Computed values

rock-salt strontium oxide (Fm-3m, no. 225), temperature: 600 by hybrid DFT (HSE06) => lattice thermal cond. κ_latt ∥ c (T = 600 K, HSE06, Boltzmann eq.) 5.21 W/m·K
strontium lanthanum oxide SrLa2O4 (Fd-3m, no. 227), temperature: 600 by hybrid DFT (HSE06) => lattice thermal cond. κ_latt ∥ c (T = 600 K, HSE06, Boltzmann eq.) 3.80 W/m·K